First-principles data

Mg3ZnTe4 in R-3m by r2SCAN+D3(BJ) → E_f -0.79 eV/atom
Al1 Hf1 Ir2 Y1 in #119 by MACE-MPA-0 (machine-learned potential) → E_f -0.87 eV/atom
Cd3Hg2S5 in I-4m2 by PET-OMAD-S (machine-learned potential) → E_f -0.45 eV/atom
As2 Ge1 O5 in #36 by MACE-MPA-0 (machine-learned potential) → E_f -1.45 eV/atom
Cd4 Se1 Te3 in #123 by MS2 (remark: doubtful: it includes the strain energy of another functional's geometry) → E_f -0.30 eV/atom
Ni1 Ti3 in #123 by MACE-MPA-0 (machine-learned potential) → E_f -0.20 eV/atom
Sn4S2SeTe in C2/m by TM (remark: doubtful: it includes the strain energy of another functional's geometry) → E_f -0.42 eV/atom
Al4 S1 Sn2 Te1 in #82 by r2SCAN → E_f -0.25 eV/atom
SrScAgTe3 in Cmcm by MACE-MPA-0+D3(BJ) (machine-learned potential) → E_f -1.12 eV/atom
In2PBi in I-42d by r2SCAN+SOC (remark: doubtful: it includes the strain energy of another functional's geometry) → E_f -0.18 eV/atom
Ta2Te in P4/nmm by LDA (remark: doubtful: it includes the strain energy of another functional's geometry) → E_f -0.22 eV/atom
Ca1 Cu2 Ga4 Y1 in #38 by PET-OMat-S (machine-learned potential) → E_f -0.44 eV/atom
CrAu8 in I4/mmm by HSE06 → E_f -0.06 eV/atom
Ag2 Ca1 S2 in #141 by PBEsol → E_f -0.86 eV/atom
Ni5 Pd1 in #155 by PBEsol → E_f 0.07 eV/atom
RbSbO2 in C2/c by r2SCAN+D3(BJ)-ATM (remark: doubtful: it includes the strain energy of another functional's geometry) → E_f -1.66 eV/atom
MgBeC4 in Cmmm by SCAN → E_f 0.48 eV/atom
As1 Ba1 O6 Sb1 in #149 by HSE06 → E_f -1.85 eV/atom
Al6 As1 P3 Sb2 in #1 by r2SCAN → E_f -0.53 eV/atom
Pd4 Se1 Te7 in #156 by r2SCAN → E_f -0.33 eV/atom
In1 Sb1 Sc2 Te6 in #8 by r2SCAN+D3(BJ) → E_f -0.83 eV/atom
Cd1 Ir1 Pb1 Rh1 in #216 by PET-OMat-S (machine-learned potential) → E_f 0.17 eV/atom
HfIrCoAl in F-43m by PBEsol → E_f -0.77 eV/atom
Rb1 Se2 Ta1 in #187 by PBEsol → E_f -0.91 eV/atom